With rev-vdW-DF2, we obtain for Hf3Te2 [I4/mmm] (+4.5% uniaxial strain along [100]) a N(E) within ~0.2 eV of EF of 0.537 states/eV per atom, a strain energy Es of 15.07 meV atom⁻¹ and a uniaxial stress σ (positive in tension) of 4.419 GPa.
Calculations on WRu2Si [P4/mmm] with r2SCAN yield a N(E) within ~0.2 eV of EF of 0.508 states/eV per atom, a mean magnitude of the group velocity on the Fermi surface of 5.711 10⁵ m/s, an unscreened plasma energy averaged over polarisation directions of 6.243 eV, an in-plane Drude plasma frequency of 7.117 eV, a ħω_p,c of 3.954 eV and a directionally averaged resistivity–mean free path product of 8.687 10⁻¹⁶ Ω m².
Calculations on La3SbAs2 [Immm] with HSE06 yield a N(E) within ~0.2 eV of EF of 0.051 states/eV per atom, a shear modulus (VRH average) of 40.37 GPa, a Hill-averaged Young's modulus of 100.2 GPa, a Poisson's ratio (Voigt–Reuss–Hill average) of 0.240, a vL (polycrystal) of 4.404 km/s and a polycrystalline transverse sound velocity of 2.575 km/s.
With SCAN, we obtain for AuNi3 [Pm-3m] (on the lattice of AuCu3) a N(E) within ~0.2 eV of EF of 1.568 states/eV per atom, a mean magnitude of the group velocity on the Fermi surface of 2.180 10⁵ m/s, a spin polarisation in the vicinity of the Fermi level of -78.70 % and a largest on-site spin moment of 0.778 μ_B.
With HSE03, we obtain for TaAl5 [Amm2] a N(E) within ~0.2 eV of EF of 0.336 states/eV per atom.
Calculations on BaIn2Ga2 [I4/mmm] with AM05 yield a N(E) within ~0.2 eV of EF of 0.244 states/eV per atom.
Calculations on CrNi5 [Cmmm] with r2SCAN yield a N(E) within ~0.2 eV of EF of 1.034 states/eV per atom, a spin polarisation in the vicinity of the Fermi level of 6.37 % and a largest on-site spin moment of 2.488 μ_B.
With vdW-DF-cx, we obtain for Sr2Pd3Ge [R-3m] a N(E) within ~0.2 eV of EF of 0.438 states/eV per atom.
Calculations on Cu2HgPbTe4 [I-42m] with rev-vdW-DF2 yield a N(E) within ~0.2 eV of EF of 0.324 states/eV per atom.
Calculations on AuGeSb [P3m1] (on the lattice of AuGeAs) with SOGGA yield a N(E) within ~0.2 eV of EF of 0.353 states/eV per atom and a mean magnitude of the group velocity on the Fermi surface of 12.46 10⁵ m/s.
With vdW-DF3-opt2, we obtain for SrIr2As2 [I4/mmm] a N(E) within ~0.2 eV of EF of 0.432 states/eV per atom.
Calculations on Pt5GaP [P4/mmm] (-4.5% uniaxial strain along [110], other dimensions held) with HSE06 yield a N(E) within ~0.2 eV of EF of 0.122 states/eV per atom, a strain energy Es of 48.42 meV atom⁻¹ and a uniaxial stress σ (positive in tension) of -25.12 GPa.